Computed values

Compound & Symmetry & Case & Method & Result \\
\hline
Fe3Co2Pt & P4/mmm, #123 & -2.25% biaxial strain in the (001) plane, other dimensions held & MACE-MPA-0 (machine-learned potential) & strain energy per atom 15.31 meV per atom; avg. in-plane stress (+ = tension) -8.975 GPa \\
MgNi2O4 & Fd-3m, #227 & - & PBEsol & density of electronic states g(E) within roughly 0.4 eV on either side of the Fermi level 0.527 states/eV per atom; degree of spin polarisation around E_F 87.87 %; largest atomic spin magnetic moment 0.767 Bohr magnetons \\